Computed values

At the WC level, antiperovskite Ca3NBi [Pm-3m] (at 2 GPa) shows a theoretical bandgap energy of 0.28 eV.
At the DFT-PBEsol level, TiV₅ [P2/m] shows a theoretical bandgap energy of 0.00 eV.
In experiments on Mg0.5Zn0.5O (alloy), the band gap is 4.5 eV (film). According to rSCAN, MgZnO2 [P63mc] (at 3 GPa) has a theoretical bandgap energy of 2.31 eV.
According to r2SCAN+D4, CuMg₃Sr₆Zn₂ [Cmmm] has a theoretical bandgap energy of 0.00 eV.
In experiments on PbS2Sn (Pnma), the optical gap is 1.05 eV. At the TASK level, PbS₂Sn [R3m] shows a theoretical bandgap energy of 1.32 eV.
According to AK13, Ac₃H₃LiNa₂Sb₃ [R32] has a theoretical bandgap energy of 1.29 eV.
According to HSE06+D3, FH₆NSi [R3m] has a theoretical bandgap energy of 6.64 eV.
At the HSE03+SOC level, AgBa₂Cd₃ [R3̄m] (on the lattice of Ba2Mg3Ag) shows a theoretical bandgap energy of 0.00 eV.
According to DFT (r2SCAN), C₃GeSi₄ [I4̄2m] (+1% uniaxial strain along [110]) has a theoretical bandgap energy of 0.34 eV.
At the DFT-PBEsol level, Ag₂Br₂HgI₂ [P1] (+1.5% biaxial strain in the (010) plane) shows a theoretical bandgap energy of 1.08 eV.
At the DFT-PBEsol level, Co₂SnZn [I4/mmm] shows a theoretical bandgap energy of 0.00 eV.
According to DFT (r2SCAN), Cd2Zn3Se3Te2 [R3m] (+1% biaxial strain in the (11-20) plane) has a theoretical bandgap energy of 0.39 eV.
According to AM05, ScGa4AlN6 [P3m1] has a theoretical bandgap energy of 2.04 eV.
According to DFT-PBEsol, AgAuCoIn₂ [P3m1] has a theoretical bandgap energy of 0.00 eV.
At the DD-RSH-CAM level, F₆In₂RbY [R3] (at 3 GPa) shows a theoretical bandgap energy of 5.28 eV.
At the hybrid DFT (HSE06) level, GaNiO₃ [P6₃/mmc] (-0.5% biaxial strain in the (11-20) plane) (remark: doubtful) shows a theoretical bandgap energy of 0.97 eV.
According to hybrid DFT (HSE06), Al₃Cu₃NbW [P4mm] has a theoretical bandgap energy of 0.00 eV.
At the HISS level, AuGeSrZn₂ [I4mm] (on the lattice of CaAuZn2Ge) shows a theoretical bandgap energy of 0.00 eV.
According to hybrid DFT (HSE06), As₂KTa [I4̄2d] (+1.6% biaxial strain in the (001) plane) has a theoretical bandgap energy of 1.02 eV.
According to evGW0@r2SCAN, BaC₂N₂Se₂ [C2/c] has a theoretical bandgap energy of 6.17 eV.
According to DFT (r2SCAN), AlBCr₂ [P6₃/mmc] (-1.6% uniaxial strain along [11-20]) has a theoretical bandgap energy of 0.00 eV.
According to rVV10, WMoTe4 [Cmm2] has a theoretical bandgap energy of 0.81 eV.
At the hybrid DFT (HSE06) level, Hg3Ga3Sb2AsTe3 [Cm] shows a theoretical bandgap energy of 0.00 eV.
At the PBE0 level, La₃NOS₂ [C2/m] (+1.5% shear strain between [100] and [010]) shows a theoretical bandgap energy of 3.65 eV.